Computed values

At the r2SCAN+rVV10 level, rutile-type TiO<sub>2</sub> with 1 In on the Ti sublattice and 1 F on the O sublattice per 16-formula-unit cell (most stable configuration found, cell and ions fully relaxed, Cm symmetry) (remark: not checked against measurements) shows an O character of the VBM of 0.97 and a Ti contribution to the conduction band minimum of 0.96.
At the RPBE//rev-vdW-DF2 level, the reaction Al(N(CH3)2)(hfac)* → Al(hfac)* + N(CH3)2* on Al/Cu-terminated η2-CuAl(001) (axes b < c < a) (hfac: hexafluoroacetylacetonate) (remark: the saddle has no imaginary mode on a rigid slab) shows a reaction barrier measured from the adsorbed reactant of 1.10 eV.
At the RPBE on r2SCAN+rVV10 geometries level, a short-circuited TiN(111)/Hf<sub>0.5</sub>Zr<sub>0.5</sub>O<sub>2</sub>(001)/TiN(111) capacitor with a polar Pca2_1 film and Ti-terminated electrodes (8 cation planes thick, ordered alloy, rock-salt TiN strained to fit the film, abrupt single-domain model, polarization counted from cubic fluorite, with 1/2 O added for each outermost cation at its top interface) (remark: not checked against measurements; electrons in the film probably pin an interface's barrier; such voltages were far off in lab checks, mostly with the wrong sign) shows a built-in potential V<sub>bi</sub> (n-type Schottky barrier at the top electrode minus that at the bottom, at D = 0) of 0.02 V.
According to r2SCAN ΔSCF on r2SCAN+rVV10 geometries, an O atom (in C6H15HfO3; bonded to C and Hf; one of 3 alike) of the adsorbed product of the step O-H* + Hf(OEt)4 → O-Hf(OEt)3* + EtOH on α-cristobalite SiO<sub>2</sub>(101) surface with 4.9 single silanol groups per nm² (at a coverage of 0.61/nm²) (remark: not checked against measurements; the product may have lower forms) has a core-level O 1s binding-energy shift (relative to O bonded to C and Hf in gaseous Hf(OEt)4, a mean over 4 such atoms) of 0.00 eV, an initial-state part of the O 1s shift (relative to O bonded to C and Hf in gaseous Hf(OEt)4, a mean over 4 such atoms) of 0.58 eV and a final-state (screening) part of the O 1s shift (relative to O bonded to C and Hf in gaseous Hf(OEt)4, a mean over 4 such atoms) of -0.58 eV.
At the HSE06 ΔSCF on r2SCAN+rVV10 geometries level, a C atom (bonded to 2 C and F) of intact adsorbed hexafluorobutadiene on bare β-Si<sub>3</sub>N<sub>4</sub> (0001) surface (at a coverage of 0.67/nm²) (remark: its lab check passed, but had no case like this; the surface is metastable, as it has a lower form; at best metastable, as a reacted form is lower; less sure, as electrons probably drifted into a level that the hole pulls down) shows a C 1s BE (vs. E<sub>vac</sub> of the adsorbate-free surface, one-point calibration to experiment) of 294.04 eV.
At the PBEsol on r2SCAN geometries level, Pt on Al's site in NbAl3 in I4/mmm (the lowest of the inequivalent sites) (remark: not checked against measurements) shows a solution energy of Pt relative to bulk Pt and bulk Al of -0.68 eV.
According to ωB97M-V/SMD//B3LYP-D4, the cleavage of the Sc–N bond by aqueous OH⁻ in the Sc(OH)F(H<sub>2</sub>O)-NHSc(OH)<sub>2</sub>(H<sub>2</sub>O) cluster model of ScN (1 M etchant, +3 explicit H2O, hydrolytic cleavage) (remark: this method missed its lab check; the change with temperature is unreliable; the metal has fewer neighbors than in many solids, so may react far more easily than its film; the metal may hold too few waters; ωB97M-V's barriers on metals are below measured ones; forms with a further bridge, which can be much lower, were left out) has an activation free energy at 80 °C (largest rise from the reactants or any earlier minimum) of 43.1 kJ/mol and a log10 of the Eyring rate constant per bond (s⁻¹) at 80 °C and 1 M etchant of 6.5.
At the r2SCAN on r2SCAN+rVV10 geometries level, an N atom (bonded to 2 C and Hf) of intact adsorbed Hf(NEtMe)4 on bare, unpassivated NiSi(010) (space group No. 62, Pnma setting, b shortest) (at a coverage of 0.44/nm²) (remark: the thin slab distorts; the surface is metastable, as it has a lower form) shows a ground-state Bader charge of N of -1.26 e.
According to HSE06, nitrogen on the oxygen site near the interface of a-Al<sub>2</sub>O<sub>3</sub> on a-InGaZnO<sub>4</sub> (0.6 Å into the amorphous InGaZnO4 from interface 2, at a site bonded to 1 Al + 1 Ga + 1 In, Fermi level at the VBM of amorphous InGaZnO4, against N2 molecules and O2 molecules) (remark: one site in one model; includes a wider rearrangement of the stack; not converged with the cell's size; an unsure charge correction; not checked against measurements) has a formation energy of the +3 charge state of 0.25 eV and a formation energy of the +2 charge state of 1.88 eV.
According to HSE06 on r2SCAN geometries, an O atom (of a hydroxyl; neighbours Zn at 1.97 Å (which has 4 O), Zn at 2.09 Å (4 O), Zn at 2.22 Å (5 O); H at 0.993 Å; 0.99 Å from the defect) at interstitial H (charge +1; as a hydroxyl; nearest metals Zn at 2.3 Å, Zn at 2.4 Å, Zn at 2.5 Å, Zn at 2.5 Å and Zn at 2.8 Å) in amorphous In-Zn mixed oxide with a molar In-to-Zn ratio of 1:5 (remark: such values missed their lab check; a learned potential made the glass) has a ¹⁷O C_Q of -4.00 MHz and a η<sub>Q</sub> of 0.49.
At the B3LYP-D4/C-PCM level, the SiH(SiH<sub>3</sub>)<sub>2</sub>-SiH<sub>3</sub> silicon model cluster at the second transition state of aqueous H<sub>2</sub>O<sub>2</sub> oxidation of its Si-Si bond (1 further explicit water, etchant at 1 mol/L, multistep oxidation; at this point: Si-O forms, Si-Si breaks and O-O breaks) shows an internuclear distance of the scissile Si–Si bond to the leaving group of 2.392 Å, an imaginary frequency magnitude of 165 cm⁻¹, a silicon–oxygen separation along the forming bond of 2.718 Å and an attack angle relative to the bond to the leaving group of 44 degrees.
According to ωB97M-V/SMD//B3LYP-D4, breaking of the In–O bond in the In<sub>2</sub>O<sub>3</sub> model compound In(OH)<sub>2</sub>(H<sub>2</sub>O)-OIn(OH)<sub>2</sub>(H<sub>2</sub>O) by ethanoic acid under aqueous conditions (with 3 extra explicit water molecules and 1 M etchant, route where the new group first attaches to the metal) (remark: this method missed its lab check; includes the metal's uptake of water; the metal may hold too few waters; forms with a further bridge, which can be much lower, were left out) has a ΔG<sub>RC</sub> relative to isolated reactants (T = 25 °C) of -72.9 kJ/mol, a ΔG of TS1 for In-O bond formation at 25 °C with respect to the separate reactants of -54.6 kJ/mol, a ΔG of the first intermediate (bond unbroken, new non-aqua ligand on the metal) vs. separated reactants at 25 °C of -88.7 kJ/mol, a relative free energy of TS2 at 25 °C (In-O bond formation, separated reactants taken as zero) of -76.7 kJ/mol, a ΔG(IM2) relative to isolated reactants (bond unbroken, new metal-bound group other than H₂O, T = 25 °C) of -96.4 kJ/mol and a ΔG(TS3, In–O cleavage) vs. separated reactants at 25 °C of -58.6 kJ/mol.